Calculated properties

compound & case & method & remark & result \\
\hline
amorphous In-Ga-Zn oxide (In:Ga:Zn = 2:1:1) & O atom (bonded to 3 In at 2.05 to 2.13 Å), defect-free, quenched sample 6 & HSE06 on r²SCAN geometries & such values missed their lab check; a learned potential made the glass & ¹⁷O quadrupole coupling C_Q (eQV_zz/h) 4.77 MHz \\
a-InZnO (In:Zn = 1:1) & O atom (bonded to 4 In at 2.09 to 2.26 Å), quenched sample no. 4, free of defects & LAK on r²SCAN geometries & such values missed their lab check; a learned potential made the glass & ¹⁷O quadrupole coupling C_Q (eQV_zz/h) -3.05 MHz \\
a-InGaZnO (In:Ga:Zn = 3:1:1) & O atom (bonded to 2 In and 1 Ga; 3.73 Å from the defect) at an O vacancy holding one H (charge -1; as H on metal; the missing O was bonded to 2 In and 1 Ga; nearest metals Ga at 1.9 Å, In at 2.2 Å, In at 2.5 Å, In at 3.5 Å and In at 3.7 Å) & HSE06 on r²SCAN geometries & such values missed their lab check; a learned potential made the glass; it may ionize in a larger cell; metals trap two of the electrons, and in HSE06 such forms are almost never as stable as charge +1 & ¹⁷O quadrupole coupling C_Q (eQV_zz/h) 5.48 MHz \\
InGaZnO$_{4}$ in the amorphous state & O atom (bonded to 2 Ga and 1 Zn; 2.83 Å from the defect) at an O vacancy holding two H (charge +2; as one H on metal and a hydroxyl; the missing O was bonded to 1 In, 1 Ga and 1 Zn; nearest metals Ga at 1.8 Å, In at 2.4 Å, Zn at 2.5 Å, Zn at 3.0 Å and Ga at 3.6 Å) & HSE06 on r²SCAN geometries & such values missed their lab check; a learned potential made the glass & ¹⁷O quadrupole coupling C_Q (eQV_zz/h) 5.01 MHz \\
amorphous In-Ga-Zn oxide (In:Ga:Zn = 3:1:2) & O atom (bonded to 4 In; 3.15 Å from the defect) at an O vacancy holding one H (charge +1; as H on metal; the missing O was bonded to 2 In, 1 Ga and 1 Zn; nearest metals In at 2.0 Å, In at 2.2 Å, Ga at 2.3 Å, Zn at 2.9 Å and Ga at 3.3 Å) & DFT (r2SCAN) & such values missed their lab check; a learned potential made the glass & ¹⁷O quadrupole coupling C_Q (eQV_zz/h) 1.11 MHz; EFG asymmetry parameter η 0.67 \\
a-GaZnO (Ga:Zn = 2:1) & O atom (bonded to 3 Ga at 1.83 to 2.04 Å), quenched sample no. 1, free of defects & DFT (r2SCAN) & such values missed their lab check; a learned potential made the glass & ¹⁷O quadrupole coupling C_Q (eQV_zz/h) 5.57 MHz; EFG asymmetry parameter η 0.45 \\
a-InGaO (In:Ga = 1:5) & O atom (bonded to 1 In and 2 Ga at 1.85 to 2.13 Å) (the highest in coupling of 3 such), quenched sample no. 2, free of defects & DFT (r2SCAN) & such values missed their lab check; a learned potential made the glass & ¹⁷O quadrupole coupling C_Q (eQV_zz/h) 5.84 MHz; EFG asymmetry parameter η 0.48 \\
amorphous Ga-Zn oxide (Ga:Zn = 1:1) & O atom (bonded to 1 Ga and 2 Zn; to 1 Ga and 3 Zn without the defect; 2.66 Å from the defect) at interstitial H (charge +1; as a hydroxyl; nearest metals Ga at 2.4 Å, Ga at 2.6 Å, Zn at 2.6 Å, Zn at 2.6 Å and Zn at 2.6 Å) & LAK on r²SCAN geometries & such values missed their lab check; a learned potential made the glass; includes a lasting rearrangement of the glass & ¹⁷O quadrupole coupling C_Q (eQV_zz/h) 4.73 MHz \\
a-InGaZnO (In:Ga:Zn = 5:1:6) & O atom (bonded to 2 In and 1 Zn at 1.94 to 2.20 Å), quenched sample no. 1, free of defects & DFT (r2SCAN) & such values missed their lab check; a learned potential made the glass; the sign means little, as η is near 1 & ¹⁷O quadrupole coupling C_Q (eQV_zz/h) 3.43 MHz; EFG asymmetry parameter η 0.99 \\
amorphous In-Ga-Zn oxide (In:Ga:Zn = 4:2:3) & O atom (bonded to 1 In, 1 Ga and 1 Zn at 1.80 to 2.05 Å), defect-free, quenched sample 5 & LAK on r²SCAN geometries & such values missed their lab check; a learned potential made the glass & ¹⁷O quadrupole coupling C_Q (eQV_zz/h) 3.17 MHz \\
a-InGaO (In:Ga = 1:1) & O atom (bonded to 1 In and 2 Ga; 2.92 Å from the defect) at interstitial H (charge -1; as a hydroxyl; nearest metals Ga at 2.4 Å, In at 2.6 Å, Ga at 2.9 Å, Ga at 3.0 Å and Ga at 3.1 Å) & HSE06 on r²SCAN geometries & such values missed their lab check; a learned potential made the glass; metals trap two of the electrons, and in HSE06 such forms are almost never as stable as charge +1; includes a lasting rearrangement of the glass & ¹⁷O quadrupole coupling C_Q (eQV_zz/h) 5.97 MHz \\
a-InGaO (In:Ga = 3:1) & O atom (bonded to 3 In; 3.97 Å from the defect) at an O vacancy (charge +2; the missing O was bonded to 4 In and 1 Ga; nearest metals Ga at 2.2 Å, In at 2.2 Å, In at 2.4 Å, In at 2.5 Å and In at 2.6 Å) & DFT (r2SCAN) & such values missed their lab check; a learned potential made the glass; includes a lasting rearrangement of the glass & ¹⁷O quadrupole coupling C_Q (eQV_zz/h) 5.60 MHz; EFG asymmetry parameter η 0.20 \\
a-InGaZnO (In:Ga:Zn = 2:1:2) & O atom (bonded to 2 In, 1 Ga and 1 Zn; 3.17 Å from the defect) at interstitial H (charge -1; as H on metal; nearest metals Zn at 1.6 Å, Zn at 1.7 Å, Ga at 2.8 Å, Zn at 3.3 Å and Ga at 3.3 Å) & LAK on r²SCAN geometries & such values missed their lab check; a learned potential made the glass; usually not the lowest form at this charge & ¹⁷O quadrupole coupling C_Q (eQV_zz/h) -1.76 MHz \\
a-InGaZnO (In:Ga:Zn = 1:3:2) & O atom (neighbours Ga at 1.86 Å (which has 4 O), Ga at 1.88 Å (4 O), Zn at 1.95 Å (4 O); 2.39 Å from the defect) at an O vacancy (charge 0; the missing O was bonded to 2 In, 1 Ga and 1 Zn; nearest metals In at 1.8 Å, In at 1.9 Å, Ga at 2.2 Å, Zn at 2.5 Å and Ga at 3.6 Å) & HSE06 on r²SCAN geometries & such values missed their lab check; a learned potential made the glass & ¹⁷O quadrupole coupling C_Q (eQV_zz/h) 5.69 MHz; EFG asymmetry parameter η 0.29 \\
a-InGaZnO (In:Ga:Zn = 1:1:2) & O atom (bonded to 3 In and 1 Zn at 2.01 to 2.64 Å), quenched sample no. 5, free of defects & LAK on r²SCAN geometries & such values missed their lab check; a learned potential made the glass & ¹⁷O quadrupole coupling C_Q (eQV_zz/h) -2.49 MHz \\
a-InGaZnO (In:Ga:Zn = 1:2:1) & O atom (bonded to 1 In and 2 Ga; 3.22 Å from the defect) at an O vacancy (charge +2; the missing O was bonded to 1 In and 2 Ga; nearest metals In at 1.8 Å, Ga at 1.9 Å, Ga at 2.2 Å, Ga at 3.5 Å and Zn at 3.7 Å) & LAK on r²SCAN geometries & such values missed their lab check; a learned potential made the glass; includes a lasting rearrangement of the glass & ¹⁷O quadrupole coupling C_Q (eQV_zz/h) 4.31 MHz \\